Within CCSD(T)//ωB97X-D3(BJ), the gas-phase dissociative electron attachment e⁻ + HfF2Cl → HfFCl⁻ + F (remark: not checked against measurements) is found to have a thermochemical threshold energy at 0 K of 5.57 eV. the gas-phase dissociative electron attachment e⁻ + Ge(CH2tBu)Cl3 → GeCl3⁻ + CH2tBu was studied in r2SCAN-D4//ωB97X-D3(BJ) (remark: not checked against measurements), where its thermochemical threshold energy at 0 K equals -0.76 eV. the gas-phase dissociative electron attachment e⁻ + SiMe3(CF3) → SiMe2(CF3) + CH3⁻ was studied in PBE0-D3(BJ)//ωB97X-D3(BJ) (remark: not checked against measurements), where its thermochemical threshold energy at 0 K equals 3.93 eV. Within PBE0-D3(BJ)//ωB97X-D3(BJ), the gas-phase dissociative ionization e⁻ + GeH2(iBu) → GeH(iBu) + H⁺ + 2 e⁻ (remark: not checked against measurements) is found to have a thermochemical threshold energy at 0 K of 16.02 eV. the pyridine-loss channel leading to GaF<sub>3</sub>⁻ in gas-phase DEA to GaF<sub>3</sub>·py (py: pyridine) was studied in ωB97M-V//ωB97X-D3(BJ) (remark: not checked against measurements), where its thermochemical threshold energy at 0 K equals -0.13 eV. dissociative electron capture by WCl<sub>4</sub>(NH<sub>2</sub>) in the gas phase giving WCl<sub>4</sub> + NH<sub>2</sub>⁻ was studied in r2SCAN-D4//ωB97X-D3(BJ) (remark: not checked against measurements), where its thermochemical threshold energy at 0 K equals 2.58 eV. the polar dissociation of an isolated HfCl(NH<sub>2</sub>)<sub>2</sub> molecule to Hf(NH<sub>2</sub>)<sub>2</sub>⁺ and Cl⁻ by electron impact was studied in B2GP-PLYP-D3(BJ)//ωB97X-D3(BJ) (remark: not checked against measurements), where its thermochemical threshold energy at 0 K equals 7.96 eV. ion-pair production in the gas phase (e + Ir(SiH<sub>3</sub>)(CO)<sub>4</sub> → SiH<sub>3</sub>⁺ + Ir(CO)<sub>4</sub>⁻ + e) was studied in r2SCAN-D4//ωB97X-D3(BJ) (remark: not checked against measurements), where its thermochemical threshold energy at 0 K equals 8.01 eV. the gas-phase dissociative ionization e⁻ + CF3CO → CF3⁺ + CO + 2 e⁻ (parent molecule: trifluoroacetyl radical) was studied in ωB97M-V//ωB97X-D3(BJ) (remark: not checked against measurements), where its thermochemical threshold energy at 0 K equals 9.18 eV. Within B2GP-PLYP-D3(BJ)//ωB97X-D3(BJ), the gas-phase dissociative electron attachment e⁻ + Ir(MeCp)(cod) → Ir(cod)⁻ + MeCp (cod: 1,5-cyclooctadiene) (remark: not checked against measurements) is found to have a thermochemical threshold energy at 0 K of 4.80 eV. the gas-phase dissociative ionization e⁻ + Ta(NtBu)Br3 → Ta(NtBu)Br2 + Br⁺ + 2 e⁻ was studied in ωB97M-V//ωB97X-D3(BJ) (remark: not checked against measurements), where its thermochemical threshold energy at 0 K equals 15.84 eV. Within B2GP-PLYP-D3(BJ)//ωB97X-D3(BJ), the electron-attachment-induced cleavage of vapor-phase CoF<sub>3</sub> into neutral CoF<sub>2</sub> and the atomic fluorine anion (remark: not checked against measurements) is found to have a thermochemical threshold energy at 0 K of -0.58 eV. ion-pair production in the gas phase (e + SnCl(OH) → SnCl⁺ + OH⁻ + e) was studied in CCSD(T)//ωB97X-D3(BJ) (remark: not checked against measurements), where its thermochemical threshold energy at 0 K equals 9.42 eV. the gas-phase ion-pair formation e⁻ + TeH(iPr) → TeH⁻ + iPr⁺ + e⁻ was studied in r2SCAN-D4//ωB97X-D3(BJ) (remark: not checked against measurements), where its thermochemical threshold energy at 0 K equals 7.26 eV. Within B2GP-PLYP-D3(BJ)//ωB97X-D3(BJ), the gas-phase dissociative electron attachment e⁻ + GeH2(iBu) → GeH2⁻ + iBu (remark: not checked against measurements) is found to have a thermochemical threshold energy at 0 K of 1.07 eV. Within ωB97M-V//ωB97X-D3(BJ), the gas-phase electron-impact dissociative ionization Ta(OH) + e⁻ → Ta⁺ + OH + 2e⁻ (remark: not checked against measurements; an atom's spin-orbit lowering may be too small) is found to have a thermochemical threshold energy at 0 K of 12.39 eV. Within B2GP-PLYP-D3(BJ)//ωB97X-D3(BJ), dissociative electron attachment to gas-phase TiF<sub>4</sub>(THF) yielding TiF<sub>4</sub>⁻ and tetrahydrofuran (thf: tetrahydrofuran) (remark: not checked against measurements) is found to have a thermochemical threshold energy at 0 K of -0.85 eV. the gas-phase dissociative electron attachment e⁻ + MoO2MeCl → MoO2Me⁻ + Cl was studied in CCSD(T)//ωB97X-D3(BJ) (remark: not checked against measurements; some of this molecule's thresholds have a large triples correction; a ground state's spin is unsure), where its thermochemical threshold energy at 0 K equals 2.67 eV. the appearance of Br⁺ from gaseous ZrCl<sub>3</sub>Br under electron impact (co-products: ZrCl<sub>3</sub> + 2 e⁻) was studied in B2GP-PLYP-D3(BJ)//ωB97X-D3(BJ) (remark: not checked against measurements), where its thermochemical threshold energy at 0 K equals 15.98 eV. Within r2SCAN-D4//ωB97X-D3(BJ), the gas-phase ion-pair formation e⁻ + HCOF → HCO⁺ + F⁻ + e⁻ (remark: not checked against measurements) is found to have a thermochemical threshold energy at 0 K of 10.28 eV. Within PBE0-D3(BJ)//ωB97X-D3(BJ), the gas-phase dissociative ionization e⁻ + GaMe2(CH2Ph) → GaMe2 + CH2Ph⁺ + 2 e⁻ (remark: not checked against measurements) is found to have a thermochemical threshold energy at 0 K of 9.90 eV. electron-impact cracking of RuCl2(OH) gas to RuCl(OH)⁺ + Cl + 2e⁻ was studied in PBE0-D3(BJ)//ωB97X-D3(BJ) (remark: not checked against measurements; a ground state's spin is unsure), where its thermochemical threshold energy at 0 K equals 11.79 eV. the gas-phase ion-pair formation e⁻ + GaH(OH) → Ga(OH)⁺ + H⁻ + e⁻ was studied in CCSD(T)//ωB97X-D3(BJ) (remark: not checked against measurements), where its thermochemical threshold energy at 0 K equals 9.96 eV. Within B2GP-PLYP-D3(BJ)//ωB97X-D3(BJ), the gas-phase ion-pair formation e⁻ + InMe2(dmp) → InMe2⁻ + dmp⁺ (rearranged) + e⁻ (dmp: 3-dimethylaminopropyl) (remark: not checked against measurements) is found to have a thermochemical threshold energy at 0 K of 6.95 eV. Within r2SCAN-D4//ωB97X-D3(BJ), the gas-phase dissociative ionization e⁻ + Ru(PhEt)(dmbd) → Ru(dmbd) + PhEt⁺ + 2 e⁻ (PhEt: ethylbenzene, dmbd: 2,3-dimethylbutadiene) (remark: not checked against measurements) is found to have a thermochemical threshold energy at 0 K of 11.62 eV. the gas-phase dissociative ionization e⁻ + BMe3(AsH3) → BMe2(AsH3)⁺ + CH3 + 2 e⁻ was studied in CCSD(T)//ωB97X-D3(BJ) (remark: not checked against measurements), where its thermochemical threshold energy at 0 K equals 9.36 eV. the gas-phase dissociative electron attachment e⁻ + SnCl3(OSiMe3) → SnCl3 + OSiMe3⁻ was studied in B2GP-PLYP-D3(BJ)//ωB97X-D3(BJ) (remark: not checked against measurements), where its thermochemical threshold energy at 0 K equals 1.03 eV. Within B2GP-PLYP-D3(BJ)//ωB97X-D3(BJ), the gas-phase dissociative ionization e⁻ + In(C5Me5)Me2 → In(C5Me5)Me + CH3⁺ + 2 e⁻ (remark: not checked against measurements) is found to have a thermochemical threshold energy at 0 K of 12.13 eV. the polar dissociation of an isolated IrO<sub>2</sub> molecule to IrO⁺ and O⁻ by electron impact was studied in B2GP-PLYP-D3(BJ)//ωB97X-D3(BJ) (remark: not checked against measurements; includes a large, rough spin-orbit shift), where its thermochemical threshold energy at 0 K equals 13.86 eV. Within r2SCAN-D4//ωB97X-D3(BJ), the gas-phase dissociative electron attachment e⁻ + SiCpCl2 → SiCl2⁻ + Cp (remark: not checked against measurements) is found to have a thermochemical threshold energy at 0 K of 0.05 eV. the polar dissociation of an isolated IrBr(CO)<sub>2</sub> molecule to Ir(CO)<sub>2</sub>⁺ and Br⁻ by electron impact was studied in r2SCAN-D4//ωB97X-D3(BJ) (remark: not checked against measurements; a ground state's spin is unsure), where its thermochemical threshold energy at 0 K equals 8.85 eV. Within ωB97M-V//ωB97X-D3(BJ), the appearance of Cl⁺ from gaseous WF<sub>2</sub>Cl under electron impact (co-products: WF<sub>2</sub> + 2 e⁻) (remark: not checked against measurements; a ground state's spin is unsure) is found to have a thermochemical threshold energy at 0 K of 16.80 eV.